Calculated properties

At the r2SCAN meta-GGA level, Sm2O2Te (I4/mmm) shows a mean electron mass of 2.90 m_e. According to r2SCAN+rVV10, AsP (R-3m) has a states at the Fermi level of 0.11 per eV per atom. At the r2SCAN meta-GGA level, InPt2La (R-3m) shows a width of hyperbolic range of 0.00 eV and a mean interband ε2 from 800 to 2500 nm of 30. According to r2SCAN+U, Mn3CoLa4O12 (P-1) has a volume of 12.0 Å³/atom. According to r2SCAN meta-GGA, GaSr3N3 (P63/m) has a bulk over shear modulus of 1.64, a longitudinal sound speed of 5.14 km/s, a transverse sound speed of 2.98 km/s, a mean sound speed of 3.31 km/s, a Debye temperature of 368 K and a minimum lattice thermal conductivity of 0.86 W/(m K). At the r2SCAN+U+rVV10 level, CoZnCl4 (C2221) shows an electron mass (along a) of 6.5 m_e, an electron mass (along b) of 7.6 m_e and an electron mass (along c) of 15 m_e. According to r2SCAN meta-GGA, RuNi4Sc5 (P4/mmm) has a shear modulus of 52.7 GPa, a Young's modulus of 138 GPa, a Poisson ratio of 0.31, a density of 5.91 g/cm³, a hydrostatic bulk modulus of 122 GPa and a universal anisotropy index of 0.05. At the r2SCAN meta-GGA level, CrKCs2H6 (Fm-3m) shows an energy above hull of 0.0 meV/atom, a cohesive energy of 2.27 eV/atom and a density of 3.39 g/cm³. At the r2SCAN meta-GGA level, BiZnO3 (P-1) shows an electrons per atom (filled shells, O 2p) of 5.1 and a band centre from the valence band top (filled shells, O 2p) of -2.87 eV. According to HSE06 hybrid DFT, IrTb6Br10 (P-1) (remark: 4f levels left out) has a calculated band gap of 0.45 eV. According to r2SCAN+U, vistepite (SnMn4H2Si4B2O18) has a mean Bader charge (Mn) of 1.59 e, a mean Bader charge (Sn) of 2.63 e, a mean Bader charge (H) of 0.64 e, a mean Bader charge (Si) of 3.33 e, a mean Bader charge (B) of 2.44 e and a mean Bader charge (O) of -1.58 e. At the r2SCAN with spin–orbit coupling level, Pb2Tl2Te3 (C2/m) shows a r2SCAN gap with the coupling of 0.32 eV. According to r2SCAN meta-GGA, CaZnOS (P63mc) has a mean Bader basin volume (Ca) of 12.8 Å³, a mean Bader basin volume (Zn) of 12.4 Å³, a mean Bader basin volume (O) of 17.2 Å³ and a mean Bader basin volume (S) of 26.6 Å³. At the r2SCAN meta-GGA level, Mn8Zr3Si (Cm) shows a calculated band gap of 0.00 eV. At the r2SCAN meta-GGA level, beta-hafnium oxide phosphate shows a shear modulus of 71.9 GPa, a Young's modulus of 189 GPa, a Poisson ratio of 0.31, a density of 5.50 g/cm³, a hydrostatic bulk modulus of 167 GPa and a universal anisotropy index of 0.73. At the r2SCAN+rVV10 level, Bi2BeCs4 (R-3m) shows an energy above hull of 45 meV/atom, a cohesive energy of 2.16 eV/atom, a density of 4.44 g/cm³ and a formation energy with spin-orbit coupling of -0.424 eV/atom.